## RhIn contact to c-BN(001)
r2SCAN results
interface energy: 4.90 J/m²

## Dy on CdS(10-10)
r2SCAN results
interface energy: -4.09 J/m²

## Ti3Pt5 contact to Ge(111)
r2SCAN results
interface energy: 0.76 J/m²

## RhGe contact to SiGe(110)
r2SCAN results
interface energy: 0.80 J/m²